Simulation summary

bilayer of SnSSe (Se-Sn-S from the bottom) on SnSe₂ in AbC CaB stacking, bottom-up stacking notation, uppercase anions, strained into a commensurate 1×1 cell; optB86b-vdW (remark: not checked against measurements; sensitive to the choice of valence shells); E_rel (reference: AbC AbC stacking): 93.52 meV per unit cell; distance from the top atomic plane of the lower layer to the bottom atomic plane of the upper layer: 3.744 Å
H_i near the o-Hf₀.₅Zr₀.₅O₂(100)/a-Al₂O₃ interface, 5.4 Å from interface 2 in a-Al₂O₃, bonded to 1 O for q = +1 and to 2 Al for q = -1; TASK (remark: one site in one model; shallow levels aren't counted; its depth differs with its charge); q_stable at E_F = E_VBM of orthorhombic Hf₀.₅Zr₀.₅O₂: 1 e; favoured charge state with the Fermi level at the conduction band edge of orthorhombic Hf₀.₅Zr₀.₅O₂: -1 e
quartz-type GeO₂, germanium-site yttrium adjacent to germanium-site phosphorus (Y(Ge)–P(Ge)), charge +1, spin 1/2, about C1 symmetry, nucleus: Ge with 4 O at 1.73 to 1.81 Å, 1.81 Å from the atom with the most spin; PBEsol on HSE06 geometries (remark: a lower, rearranged state exists; the isotropic part lacks core polarization); isotropic ⁷³Ge hyperfine constant: 18.7 MHz; anisotropic ⁷³Ge hyperfine coupling constant b (A∥ = a + 2b): 0.30 MHz
[Ni(H₂PO₄)₂(H₂O)₄](aq) + H₂PO₄⁻(aq) ⇌ [Ni(H₂PO₄)₃(H₂O)₃]⁻(aq) + H₂O, ligand, in any protonation state: phosphate; r2SCAN-D4/SMD//B3LYP-D4 with no outer waters (remark: the same calculation in ωB97M-V/SMD missed its lab check; the method's mean absolute error on like measurements is 10.1 log units); base-10 logarithm of the binding constant K at 25 °C: 3.8
a 2-atom Pt cluster on bare TiC(100), lowest form found, unreacted with the surface; r2SCAN+rVV10 (remark: this method missed its lab check); energy gain per atom on clustering of isolated adatoms (positive if clustering is favourable): 0.28 eV; binding energy of one atom to the rest of the adsorbed cluster, relative to an isolated adatom (positive if bound): 0.56 eV; energy per metal atom referenced to the bulk phase of the metal: 0.98 eV; E_bind per atom, free-atom reference (positive = stable): 5.13 eV
CH₂C(CH₂)NCCH₂* → CH₂CNCCH₂* + CH₂* on Co/Si-terminated CoSi₂(110); RPBE//rev-vdW-DF2 (remark: not checked against measurements); reaction energy E_rxn, non-interacting separate adsorbates: -0.11 eV
RuAl (space group #221), titanium atoms randomly occupying aluminum lattice sites, defect-to-lattice-site ratio 2.8:100, corresponding to 6% of the aluminum positions; PBEsol; minimum Ti–Ti nearest-neighbor distance: 3.05 Å; d_min(Ti–Al): 2.93 Å; d_min(Ti–Ru): 2.57 Å; minimum Al–Al nearest-neighbor distance: 2.95 Å; d_min(Al–Ru): 2.56 Å; minimum Ru–Ru nearest-neighbor distance: 2.93 Å
substrate-free HfO₂ film 8 cation layers thick, cut parallel to the (1̄01) plane of the monoclinic P21/c crystal, 3 H₂O adsorbed on each surface per 35 Å² cell; LDA on r2SCAN+rVV10 geometries (remark: not checked against measurements; sensitive to the arrangement of H); magnitude of the vacuum-level step across the film: 0.01 eV
interstitial In near the interface of amorphous Al2O3 on amorphous InGaZn4O7, 4.6 Å into the amorphous Al2O3 from interface 1, bonded to 5 O at charge +3, bonded to 1 Al + 3 O at charge +1; TASK (remark: one site in one model; includes a wider rearrangement of the stack; not converged with the cell's size; the same calculation in HSE06 missed its lab check); effective correlation energy U_eff at charge state +2: -0.81 eV
the aqueous cleavage of the Si-Si bond of SiH(SiH3)2-SiH3 (a cluster model of silicon) by F⁻, 1 further explicit water, etchant at 1 mol/L, associative path; ωB97M-V/SMD//B3LYP-D4 (remark: this method missed its lab check; no saddle was found, so a constrained structure stands in for it; with so few waters the separated reactants lie too high, so the etchant seems too reactive); first transition-state free energy referenced to the reactants at infinite separation (silicon–fluorine bond formation, 25 °C): 20.2 kJ/mol
amorphous In-Ga oxide (In:Ga = 1:5), O atom (bonded to 1 In and 2 Ga at 1.84 to 2.13 Å), defect-free, quenched sample 6; LAK on r2SCAN geometries (remark: such values missed their lab check; a learned potential made the glass); C_Q (e²qQ/h) of ¹⁷O: 5.12 MHz
unpassivated GaP(110) surface, etch step PF3(g) → F (on 1 Ga) + PF2 (on 1 P) (PF3 breaking its P-F bond), A = 1.25 nm² per surface cell; ωB97M-V//r2SCAN+rVV10 (remark: not checked against measurements); forward activation barrier starting from the adsorbed reactant: 0.70 eV; transition state energy with respect to the separated reactants: 0.25 eV; barrier height for the reverse reaction: 0.47 eV; highest overall barrier between any state and a later state on the energy profile: 0.70 eV
HfO₂ (polar orthorhombic, No. 29) doped with Ba and Ta on 3.12% and 6.25% of the cation sites respectively, zero external stress, one special quasi-random Hf₂₉Ta₂BaO₆₄ cell, domain-wall-free switching with interchange of the spacer and polar layers; r2SCAN+rVV10 (remark: this method missed its lab check; real films switch at far lower fields); intrinsic E_c from the steepest slope of the path (forward): 14.1 MV/cm; intrinsic coercive field from the maximum slope of the switching path, backward: 11.8 MV/cm
Si₃₀B₈O₇₂ model of borosilicate glass with four B for every 15 Si, one HF molecule, at one cell's bottleneck, in a ring of 8 Si and 8 O atoms, centred 1.85 Å from the nearest atom of the undisturbed glass, closest contact H to O 1.63 Å; r2SCAN+rVV10 (remark: the glass is a bond-switching model); jump length across the barrier: 2.5 Å; maximum net displacement of a glass atom in the jump over the barrier: 0.4 Å; energy barrier for that single jump from its higher-energy side at coarser settings: 0.06 eV; single-hop migration barrier from the deeper site (coarser settings): 0.13 eV
amorphous In-Ga-Zn oxide (In:Ga:Zn = 1:1:4), 11 O atoms (those within 4 Å of the defect) at interstitial H (charge -1; as H on metal; nearest metals Zn at 1.6 Å, Zn at 1.8 Å, Zn at 2.7 Å, Zn at 3.0 Å and Ga at 3.1 Å); r2SCAN (remark: not checked against measurements; a learned potential made the glass; usually not the lowest form at this charge; without the cell's charged background, about 0.2 eV higher per unit of positive charge); site-averaged initial-state O 1s CLBE shift relative to the same sites without the defect: -0.07 eV
wurtzite ZnO (space group #186), lithium interstitial defect adjacent to zinc-site silver (Liᵢ–Ag(Zn)), most stable configuration of each charge state; HSE06 (remark: not checked against measurements); lowest principal value of the force dipole tensor at defect charge q = 0 (positive when it dilates the crystal): 9.9 eV; intermediate eigenvalue of the elastic dipole tensor in charge state 0 (positive for lattice expansion): 10.7 eV; highest principal component of the elastic dipole tensor, P_max (charge state 0, positive for expansion of the host): 11.9 eV
h-BN (space group #194), nitrogen vacancy adjacent to a boron antisite on the nitrogen site (V(N)–B(N)), at the measured lattice, charge 0, spin 1/2, about Cs symmetry, nucleus: B with 2 N at 1.39 to 1.40 Å, 2.71 Å from the atom with the most spin; HSE06 (remark: in a test radical the isotropic part was over 25% off the all-electron value); boron-11 hyperfine tensor eigenvalue closest to zero: -6.01 MHz; intermediate-magnitude principal value of A(¹¹B): -7.67 MHz; principal ¹¹B hyperfine coupling constant with the largest absolute value: -8.03 MHz; core-polarization correction to the ¹¹B Fermi-contact hyperfine coupling: 1.02 MHz
Al(N(CH3)2)3 adsorbed on Al/Sc-terminated Al3Sc(111) precovered with 5.4 I per nm², lateral cell area: 2.03 nm²; rev-vdW-DF2 (remark: this method missed its lab check on clean surfaces; the surface itself rearranges; it binds differently on the clean surface); change in adsorption energy relative to the clean surface (positive = weaker binding): 1.18 eV
gaseous GaH2(OiPr), name: dihydrido(isopropoxo)gallium; binary-encounter-Bethe (BEB) theory on Hartree-Fock orbitals with an ωB97M-V threshold (remark: this method missed its lab check); σ_max (total electron-impact ionization): 13.1 Å²
amorphous Ga-Zn oxide (Ga:Zn = 1:1), Ga atom (bonded to 4 O; 3.62 Å from the defect) at an O vacancy (charge +2; the missing O was bonded to 1 Ga and 2 Zn; nearest metals Zn at 2.5 Å, Zn at 2.5 Å, Ga at 2.8 Å, Ga at 3.1 Å and Ga at 3.4 Å); r2SCAN (remark: such values missed their lab check; a learned potential made the glass; includes a lasting rearrangement of the glass); ⁷¹Ga quadrupole coupling constant (C_Q): -14.9 MHz; quadrupole asymmetry parameter η: 0.61
H diffusion along the coincidence interface of W(001) with TiN(001), 8:9 heterointerface supercell, azimuthal angle 45°, misfit strain of -0.2% and -0.2% accommodated in TiN; RPBE (remark: the same calculation in r2SCAN missed its lab check; an idealized interface); energy of H in the substitutional position above its ground-state configuration there: 0.00 eV; ΔE(H_i) relative to the most stable H state there: 0.01 eV
zinc blende GaAs (space group #216), arsenic-site tellurium adjacent to arsenic-site nitrogen (Te(As)–N(As)), charge +1, atom: N with 4 Ga at 2.03 to 2.08 Å, part of the defect; HSE06 ΔSCF on r2SCAN geometries (remark: such values missed their lab check; one k-point can split like atoms by about 0.3 eV); N 1s core-level shift with respect to N_As in the 0 charge state: 0.29 eV
Be-Ge co-doped h-BN-like AlN (8.33% Be, 8.33% Ge of cation sites), constrained to be planar, unstressed, disorder represented by a single Al₄₀Be₄Ge₄N₄₈ quasirandom cell; r2SCAN+rVV10 (remark: not checked against measurements); lattice constant a: 3.250 Å; unit-cell parameter c: 4.215 Å
In-Ga-Zn oxide (amorphous, 1:4:1 metal atomic ratio), In atom (bonded to 5 O; to 6 O without the defect; 2.60 Å from the defect) at interstitial H (charge -1; as a hydroxyl; nearest metals Zn at 2.4 Å, Ga at 2.5 Å, In at 2.6 Å, Zn at 2.7 Å and Zn at 2.7 Å); LAK on r2SCAN geometries (remark: such values missed their lab check, which had only other elements; a learned potential made the glass; it may ionize in a larger cell; metals trap two of the electrons, and in HSE06 such forms are almost never as stable as charge +1); C_Q (e²qQ/h) of ¹¹⁵In: 199 MHz